{"formula": "ordered Mg₀.₈Zn₀.₂O", "sg": "#87", "case": "+0.5% biaxial strain in the (100) plane", "xc": "HSE06 hybrid DFT", "calculated lowest direct band-gap energy E_dir [eV]": 5.654}
{"formula": "γ-indium(II) selenide", "xc": "HSE06+D3(BJ)", "calculated lowest direct band-gap energy E_dir [eV]": 1.162, "measured": "smallest direct gap 1.35 eV (rhombohedral)"}
{"formula": "Bi₂PdCaO₆", "sg": "#146", "xc": "HSE06 hybrid DFT", "calculated lowest direct band-gap energy E_dir [eV]": 2.495}
{"formula": "AuNaC₂", "sg": "#123", "xc": "SCAN", "calculated lowest direct band-gap energy E_dir [eV]": 1.503}
{"formula": "Cu₂MgGeSe₄", "sg": "#121", "case": "+1.5% uniaxial strain along [001]", "xc": "LDA+U", "calculated lowest direct band-gap energy E_dir [eV]": 0.325}
{"formula": "HfZnN₂", "sg": "#166", "xc": "DFT (PBEsol)", "calculated lowest direct band-gap energy E_dir [eV]": 2.053}
{"formula": "Sb₄S₅", "sg": "#4", "case": "at 2 GPa", "xc": "N12-SX", "calculated lowest direct band-gap energy E_dir [eV]": 1.893}
{"formula": "ordered Sn₀.₅Ge₀.₅O₂", "sg": "#47", "case": "+1.5% uniaxial strain along [100]", "xc": "DD-r2SCANH", "calculated lowest direct band-gap energy E_dir [eV]": 3.750}